DFT results

clean Si(001)-(2×1) surface, reaction SiH3CH3(g) → SiH3* + CH3* (dissociative adsorption; the two halves go to the two atoms of one dimer) at whichever two nearby dimer atoms give the lowest path (bare Si and bare Si), slab model with a 2.36 nm² lateral cell
functional: transition-state theory on rev-vdW-DF2//r2SCAN+rVV10
remark: r2SCAN+rVV10 missed its lab check on barriers
log10 of the rate of crossing the barrier in s⁻¹ (from the gas at 1 Torr, per free site, 400 °C): -4.5
log10 of the rate of crossing the barrier in s⁻¹ (from the gas at 1 Torr, per free site, 600 °C): -3.1
log10 of the rate of crossing the barrier in s⁻¹ (from the gas at 1 Torr, per free site, 800 °C): -2.1
log10 of the rate of crossing the barrier in s⁻¹ (from the gas at 1 Torr, per free site, 1000 °C): -1.5
log10 of the rate constant of crossing the barrier in s⁻¹ (from the adsorbed state, 400 °C): 2.4
log10 of the rate constant of crossing the barrier in s⁻¹ (from the adsorbed state, 600 °C): 4.6

α-cristobalite SiO2(101) slab terminated by 4.9 single Si–OH groups per nm² of surface, etch step (*O)3Si(CH3) + HF(g) → (*O)3SiF + CH4(g) (HF replacing CH3), simulation box with 1.63 nm² in-plane area
functional: transition-state theory on RPBE//r2SCAN+rVV10
remark: r2SCAN+rVV10 missed its lab check on barriers
log10 of the rate of crossing the barrier in s⁻¹ (from the gas at 1 Torr, per free site, 25 °C): -29.0
log10 of the rate of crossing the barrier in s⁻¹ (from the gas at 1 Torr, per free site, 250 °C): -15.6
log10 of the rate of crossing the barrier in s⁻¹ (from the gas at 1 Torr, per free site, 600 °C): -8.4
log10 of the rate constant of crossing the barrier in s⁻¹ (from the adsorbed state, 25 °C): -22.9
log10 of the rate constant of crossing the barrier in s⁻¹ (from the adsorbed state, 250 °C): -7.7